W2NiRh (Pmm2) / DFT-r2SCAN / formation energy 0.0 eV atom⁻¹
TbNiNpO6 (P-31c) / r2SCAN+U / formation energy -2.8 eV atom⁻¹
Sr$_{2}$Ca$_{3}$Pd$_{4}$ (P2$_{1}$/c) / DFT-r2SCAN / formation energy -0.6 eV atom⁻¹
Ir3Zn2Ga (Cmmm) / DFT-r2SCAN / formation energy -0.3 eV atom⁻¹
KBCF$_{6}$ (P2$_{1}$/c) / DFT-r2SCAN / formation energy -2.5 eV atom⁻¹
GdBi (Fm$\bar{3}$m) / r2SCAN+rVV10 / formation energy -1.1 eV atom⁻¹
RbC$_{6}$HO$_{4}$Cl$_{2}$·2H$_{2}$O (P2$_{1}$/c) / r2SCAN+rVV10 / formation energy -0.8 eV atom⁻¹
CaLa4Co (P21/m) / DFT-r2SCAN / formation energy 0.0 eV atom⁻¹
K$_{3}$NbO(AsO$_{4}$)$_{2}$ (Pnma) / DFT-r2SCAN / formation energy -2.1 eV atom⁻¹
RhPt$_{8}$Ga$_{6}$ (R$\bar{3}$) / DFT-r2SCAN / formation energy -0.6 eV atom⁻¹
Mn2YC2 (Fddd, #70) / DFT-r2SCAN / formation energy -0.2 eV atom⁻¹
Ca$_{3}$Zn$_{9}$Ge$_{2}$ (Immm) / DFT-r2SCAN / formation energy -0.3 eV atom⁻¹
CoSe$_{2}$ (C2/m) / DFT-r2SCAN / formation energy -0.3 eV atom⁻¹ [experiment: CoSe2 (phase not stated): formation enthalpy = -118.4 kJ/mol (298.15 K, direct synthesis calorimetry)]
Cu$_{7}$GaAl$_{4}$ (P$\bar{1}$) / DFT-r2SCAN / formation energy -0.2 eV atom⁻¹
orthorhombic WTe$_{2}$ / r2SCAN+rVV10 / formation energy -0.1 eV atom⁻¹ [experiment: formation enthalpy = -38 kJ/mol (single crystal, 298.15 K, fluorine combustion calorimetry)]
CdZrCl6 (P-31m) / r2SCAN+rVV10 / formation energy -1.8 eV atom⁻¹
FeRh$_{2}$Al$_{3}$ (P4/mmm) / DFT-r2SCAN / formation energy -0.8 eV atom⁻¹
Ca$_{5}$Ag$_{2}$Cd (I4/mcm) / DFT-r2SCAN / formation energy -0.3 eV atom⁻¹
SrLaMnFeO$_{6}$ (Pmma) / r2SCAN+U / formation energy -2.7 eV atom⁻¹
Ca$_{2}$CuGa (P2$_{1}$/m) / DFT-r2SCAN / formation energy -0.3 eV atom⁻¹
CsCoVF$_{6}$ (P$\bar{1}$) / r2SCAN+U / formation energy -3.0 eV atom⁻¹
Pd$_{3}$Ag$_{2}$S (P4$_{1}$32) / DFT-r2SCAN / formation energy -0.2 eV atom⁻¹
Pd3SnTe (Pmc21) / DFT-r2SCAN / formation energy -0.4 eV atom⁻¹
BaPdBi (P$\bar{6}$m2) / r2SCAN+rVV10 / formation energy -0.8 eV atom⁻¹
Tl3SmHo2S6 (C2/m) / r2SCAN+rVV10 / formation energy -1.7 eV atom⁻¹
Mg$_{8}$PtIn$_{2}$ (Immm) / DFT-r2SCAN / formation energy -0.3 eV atom⁻¹
AcCoC$_{2}$ (Amm2) / DFT-r2SCAN / formation energy -0.2 eV atom⁻¹
CsLiMoO$_{4}$ (P6$_{3}$) / DFT-r2SCAN / formation energy -2.3 eV atom⁻¹
La2GeAt2 (R-3m) / r2SCAN+rVV10 / formation energy -1.3 eV atom⁻¹
KBiCu$_{2}$F$_{8}$ (I422) / DFT-r2SCAN / formation energy -2.3 eV atom⁻¹
CaRu$_{2}$GeN (Cmcm) / DFT-r2SCAN / formation energy -0.5 eV atom⁻¹
Ta$_{3}$Fe$_{8}$Ga (P3m1) / DFT-r2SCAN / formation energy -0.1 eV atom⁻¹